Simulation summary

With DFT-PBEsol, we obtain for RbLaTiNbO6 (F-43m) a cell volume per atom of 12.5 Å^3/atom.
Calculations on rutile GeO2 (-1% isotropic strain within the (001) plane) with DFT-PBEsol yield a calculated minimum vertical band gap of 1.662 eV. As measured, unstrained GeO2 (rutile, P42/mnm) has a band gap of 4.68 eV.